DFT results

Cr5Mn6Al (Cmmm); r²SCAN; unscreened plasma frequency: 3.61 eV; RMS Fermi velocity: 3.43 ×10⁵ m/s; electrical resistivity times electron MFP: 14.2 ×10⁻¹⁶ Ω m²; minimum plasma energy ħω_p: 2.70 eV; largest principal plasma frequency: 4.67 eV; best-axis ρλ: 8.62 ×10⁻¹⁶ Ω m²
AsTe2 (C2/m); r2SCAN+rVV10; theoretical density: 6.21 g/cm3